{"formula": "Zn3AsPO8", "sg": "No. 1", "xc": "HSE06", "remark": "doubtful: it includes the strain energy of another functional's geometry", "energy of mixing from Zn3P2O8 and Zn3As2O8 in the P-1 structure [meV/atom]": 0.433}